Computed values

According to LAK on r2SCAN geometries, a Zn atom (bonded to 4 O at 1.93 to 2.03 Å) in amorphous oxide of In and Zn in the atomic ratio 5:1 (defect-free, quenched sample 1) (remark: such values missed their lab check; a learned potential made the glass) has a quadrupole coupling C_Q of ⁶⁷Zn of 22.1 MHz.

According to optB88-vdW//r2SCAN+rVV10, the reaction [C2H3O2]* + Ru(EtCp)2 → EtCp* + [C2H3O2]Ru(EtCp)* (Ru(EtCp)2 = bis(ethylcyclopentadienyl)ruthenium) at a full inhibitor layer of acetic acid (bound by AcOH + OH* → C2H3O2* + H2O; 6.7 per nm²), less one molecule per cell, on amorphous HfO2 with 6.7 OH per nm² (1.19 nm² cell) (remark: not checked against measurements; from a constrained structure, not a true saddle; one patch of a glass that a learned potential made) has a transition-state energy (relative to the separated reactants) of 3.55 eV and an activation barrier (from the adsorbed state) of 4.41 eV.

At the harmonic transition-state theory on rev-vdW-DF2 level, Cl atom transfer from adsorbed SiCl3CH2CHCH2 to the Si-terminated NiSi2(111) surface, leaving SiCl2CH2CHCH2* (remark: this method missed its lab check on barriers) shows a log10 of the forward rate constant in s⁻¹ (200 °C) of 2.2, a log10 of the forward rate constant in s⁻¹ (300 °C) of 4.0, a log10 of the forward rate constant in s⁻¹ (400 °C) of 5.2, a log10 of the backward rate constant in s⁻¹ (300 °C, per site at unit coverages) of -3.4 and a log10 of the reaction probability per collision from the gas (300 °C) of -5.5.

According to ωB97M-V//ωB97X-D3(BJ), the gas-phase electron-impact dissociative ionization e + W(CO)3(NH3) → W(CO)3⁺ + NH3 + 2e (remark: not checked against measurements; far from the other functionals) has a thermochemical threshold energy at 0 K of 9.35 eV.

According to r2SCAN + harmonic transition-state theory, oxygen vacancy (V_O) close to the interface between amorphous Al2O3 and amorphous In3GaZn2O8 (1.3 Å into the amorphous Al2O3 from interface 1, total charge +2, reaction: H in the O vacancy + H on a nearby anion → the vacancy + H2) (remark: one path at one site in one model; an end point may not be fully relaxed; may include a change elsewhere in the stack; only H's modes are counted, with one too many at the saddle; no tunnelling; not checked against measurements) has a kinetic isotope effect on the reverse rate, hydrogen over deuterium (at 125 °C) of 1.6 and a kinetic isotope effect on the reverse rate, hydrogen over deuterium (at 400 °C) of 1.5.

According to ωB97X-D3(BJ), gaseous RhS⁻ (triplet, anion of: rhodium monosulfide) has a Rh-S distance of 2.093 Å.

At the ωB97M-V/C-PCM//B3LYP-D4 with no outer waters and a literature proton hydration energy level, [Co(C3H4N2)(H2O)5]2+ = [Co(C3H4N2)(OH)(H2O)4]+ + H+ (aqueous) (ligand, in any protonation state: pyrazole) (remark: the same calculation in ωB97M-V/SMD missed its lab check) shows a pKa at 25 °C of 6.1.

At the hybrid DFT (HSE06) level, polar orthorhombic (Pca21) ZrO2 with Ga on 6.25% of the cation sites and F on 3.12% of the anion sites (stress-free, one quasi-random Zr30Ga2O62F2 cell, single domain, axis 1 the long one and 3 along the polarization as counted from fluorite) (remark: not checked against measurements) shows a piezoelectric constant e33 of -1.45 C/m², a piezoelectric constant e31 of -2.38 C/m², a piezoelectric constant e32 of -1.79 C/m², a piezoelectric constant e15 of -0.49 C/m² and a piezoelectric constant e24 of 0.72 C/m².

At the r2SCAN + transition-state theory with a kT/h prefactor level, V_O near the SiO2/Si(001) interface, model 2 (5.0 Å into the amorphous SiO2 from interface 1, total charge 0, reaction: Si-Si + H2O → Si-OH + H-Si) (remark: one path at one site in one model; may include a change elsewhere in the stack; not checked against measurements) shows a log10 of the zero-point-corrected forward rate per second (at 125 °C) of -3.3, a log10 of the zero-point-corrected forward rate per second (at 400 °C) of 3.6, a log10 of the zero-point-corrected reverse rate per second (at 125 °C) of -25.1 and a log10 of the zero-point-corrected reverse rate per second (at 400 °C) of -9.3.

At the HSE06 on r2SCAN geometries level, an In atom (neighbours O at 2.12, 2.13, 2.17 and 2.26 Å; nearest metal In at 3.16 Å; 2.06 Å from the defect) with the most spin in its sphere at an O vacancy (charge +1; the missing O was bonded to 2 In and 1 Zn; nearest metals In at 2.1 Å, In at 2.3 Å, Zn at 2.3 Å, In at 3.0 Å and In at 3.2 Å) in amorphous In-Ga-Zn oxide (In:Ga:Zn = 2:1:3) (remark: a learned potential made the glass; this form is never the stable one in HSE06) shows a net s spin on the atom (in its PAW sphere) of 0.125 electrons, a net p spin on the atom (in its PAW sphere) of 0.073 electrons and a net d spin on the atom (in its PAW sphere) of 0.008 electrons.

According to rev-vdW-DF2//r2SCAN+rVV10, trisilylamine adsorbed on α-quartz SiO2(0001) with 9.7 geminal silanols per nm² (coverage 0.70 per nm², intact) (remark: the same calculation in r2SCAN+rVV10 missed its lab check) has an adsorption energy (negative if bound) of -0.41 eV.

At the PBE0-D3(BJ) on r2SCAN+rVV10 geometries level, one H2 molecule in GeS2 glass (remark: not checked against measurements; a learned potential made the glass; in some cells the top is approximate, as no saddle converged, or one of the path's saddles is unconfirmed, so the barrier may be too low) shows a barrier to permeation (highest point of the easiest path through the glass, relative to the free gas, median over 5 cells) of 0.16 eV and a barrier to diffusion (highest point of the easiest path through the glass, relative to the lowest site, median over 5 cells) of 0.31 eV.

At the RPBE on rescaled rev-vdW-DF2 geometries level, Cu substituting for one W atom at a depth of 4.6 Å in W(100) (remark: the same calculation in rev-vdW-DF2 missed its lab check on pure metals) shows a substitution energy (Cu taken from solid Cu, W returned to solid W) of 1.63 eV.

According to transition-state theory on HSE06-D3(BJ)//r2SCAN+rVV10, the reaction O-H* + AlMe2(OiPr) → O-AlMe(OiPr)* + CH4 (AlMe2(OiPr) = isopropoxodimethylaluminium) at a full inhibitor layer of acetylacetone (enol) (bound by Hacac + OH* → C5H7O2* + H2O; 3.6 per nm²) on amorphous Al2O3 with 7.2 OH per 100 Å² of surface (1.11 nm² cell, gas at 10 Pa) (remark: not checked against measurements; one patch of a glass that a learned potential made; the slab has a lower form; with estimated vibrations) has a log10 of the net rate per site in s⁻¹, ignoring competing reactions (150 °C) of -7.3, a log10 of the net rate per site in s⁻¹, ignoring competing reactions (250 °C) of -5.8 and a log10 of the net rate per site in s⁻¹, ignoring competing reactions (350 °C) of -5.5.

According to HSE06 on r2SCAN geometries, an In atom (bonded to 5 O at 2.08 to 2.26 Å) in amorphous oxide of In and Ga in the atomic ratio 1:5 (defect-free, quenched sample 2) (remark: such values missed their lab check, which had only other elements; a learned potential made the glass) has a quadrupole coupling C_Q of ¹¹⁵In of 246 MHz.

At the r2SCAN ΔSCF level, a substitutional Cl impurity at the C site in 4H-silicon carbide (4H polytype, charge +3, on the C site with 4 Si at 1.89 Å, atom: C with 4 Si at 1.82 to 1.91 Å, 3.2 Å from the defect) (remark: such values missed their lab check) shows a core-level C 1s binding-energy shift (relative to the same site in the perfect crystal) of 1.37 eV, a core-level C 1s binding-energy shift (relative to the mean over C's sites in the perfect crystal) of 1.35 eV, an initial-state part of the C 1s shift (relative to the same site in the perfect crystal) of 1.39 eV and a final-state (screening) part of the C 1s shift (relative to the same site in the perfect crystal) of -0.02 eV.

According to HSE06 + transition-state theory with a kT/h prefactor, a regular Ga-O bond near the interface of amorphous Al2O3 on β-Ga2O3(-201) (1.8 Å into the β-Ga2O3 from interface 1, total charge 0, reaction: Ga-O + H2 → Ga-H + H-O) (remark: one path at one site in one model; the products have a lower arrangement; not checked against measurements) has a log10 of the zero-point-corrected reverse rate per second (at 125 °C) of 10.8 and a log10 of the zero-point-corrected reverse rate per second (at 400 °C) of 11.9.

At the hybrid DFT (HSE06) level, the Σ13 (320)[001] symmetric tilt grain boundary in diamond-cubic C (remark: not checked against measurements) shows a grain boundary energy of 3.931 J/m².

At the ωB97M-V//ωB97X-D3(BJ) level, the gas-phase dissociative electron attachment e⁻ + Ga(NHMe) → Ga⁻ + NHMe (remark: not checked against measurements; an atom's spin-orbit lowering may be too small) shows a thermochemical threshold energy at 0 K of 3.13 eV.

At the hybrid DFT (HSE06) level, Mo on Al's site in YAl3N4 (Cm) (an ordered alloy, on the 2a site with 4 N neighbours at a mean 1.95 Å) shows a highest stable charge of 3 e and a lowest stable charge of -1 e.

According to PBE0-D3(BJ)//ωB97X-D3(BJ), the gas-phase dissociative electron attachment e⁻ + ZrCpMe2 → ZrMe2 + Cp⁻ (remark: not checked against measurements; a ground state's spin is unsure) has a thermochemical threshold energy at 0 K of 2.71 eV.

According to HSE06-D3//r2SCAN+rVV10, CF2 adsorbed on chlorinated rutile TiO2(110), with 2.6 terminal Cl and 2.6 bridging Cl per nm² (coverage 0.87 per nm², intact) (remark: not checked against measurements; the program warned about an electronic state; the gap nearly closes, so it's sensitive to the cell and method; depends on the slab's thickness; a bond of the surface opens) has an adsorption energy (negative if bound) of -1.07 eV.

According to PBE0-D3(BJ)//ωB97X-D3(BJ), the gas-phase dissociation Hdmpd → dmpd + H (parent molecule: 2,4-dimethyl-1,3-pentadiene, dmpd: 2,4-dimethylpentadienyl radical) (remark: not checked against measurements) has a bond dissociation energy at 0 K of 3.36 eV.

According to RPBE//rev-vdW-DF2, bond scission in CH3CH2CH2* yielding CH3CH2CH* + H* on Si-terminated TiSi(210) (axes chosen so that b < c < a) (remark: not checked against measurements) has a reaction energy (each species adsorbed separately) of -0.10 eV.